Computed values

According to r2SCAN meta-GGA, high-temperature hexagonal BaAl2O4 has a ρ of 4.07 g/cm³ and a cohesive energy per atom of 6.26 eV/atom. Measurements on BaAl2O4 (P63) find a density of 3.99 g/cm³. At the DFT (PBEsol) level, rhombohedral NaCaSb3O9 in R-3 shows a ρ of 5.10 g/cm³. At the r2SCAN meta-GGA level, rhombohedral YOBr in R-3m shows a ρ of 4.75 g/cm³, a decomposition energy ΔEd (compound minus competing phases) of 14 meV per atom and a cohesive energy per atom of 5.98 eV/atom. At the r2SCAN+rVV10 level, hexagonal CsNaS2 in P63/mmc shows a ρ of 2.97 g/cm³, a decomposition energy ΔEd (compound minus competing phases) of 67 meV per atom and a cohesive energy per atom of 3.06 eV/atom. According to r2SCAN meta-GGA, Ca2La2SnO7 in P21 has a ρ of 5.46 g/cm³, a decomposition energy ΔEd (compound minus competing phases) of 73 meV per atom and a cohesive energy per atom of 6.00 eV/atom. At the DFT (PBE) level, CaCu2 in Imma shows a ρ of 4.92 g/cm³, a decomposition energy ΔEd (compound minus competing phases) of 12 meV per atom, a cohesive energy per atom of 3.12 eV/atom and a DOS(EF) of 0.38 per eV per atom. According to r2SCAN meta-GGA, UScSi in P4/nmm has a ρ of 8.76 g/cm³, a cohesive energy per atom of 5.27 eV/atom and a DOS(EF) of 0.614 per eV per atom. According to r2SCAN meta-GGA, orthorhombic La2GdGaO6 in Cmc21 has a ρ of 6.58 g/cm³, a decomposition energy ΔEd (compound minus competing phases) of 8 meV per atom and a cohesive energy per atom of 6.51 eV/atom. At the DFT (PBE) level, tetragonal Hg5In2Te8 in P-4m2 shows a ρ of 6.56 g/cm³, a decomposition energy ΔEd (compound minus competing phases) of 49 meV per atom, a cohesive energy per atom of 1.84 eV/atom and a DOS(EF) of 0.08 per eV per atom. As measured, Hg5In2Te8 (sphalerite type, F-43m) has a density of 7.4069 g/cm³ (calculated from X-ray lattice parameter). According to r2SCAN+rVV10, orthorhombic TaVO5 in Pnma has a ρ of 4.53 g/cm³, a decomposition energy ΔEd (compound minus competing phases) of -14 meV per atom and a cohesive energy per atom of 6.76 eV/atom. At the r2SCAN+rVV10 level, cubic Sc2OsZn in Fm-3m shows a ρ of 8.43 g/cm³, a cohesive energy per atom of 5.14 eV/atom and a DOS(EF) of 0.45 per eV per atom. At the r2SCAN meta-GGA level, tetragonal AgReO4 in I41/a shows a ρ of 7.12 g/cm³, a decomposition energy ΔEd (compound minus competing phases) of -147 meV per atom and a cohesive energy per atom of 4.99 eV/atom. Experimentally, it has a density of 6.96 g/cm³.